Within WC, Al5PSb4 (space group I-4) (+2.4% biaxial strain in the (001) plane) is found to have a calculated band gap of 0.95 eV. Within LDA, tetragonal C3Hf2Mo2 (space group I4/mmm, no. 139) is found to have a calculated band gap of 0.00 eV.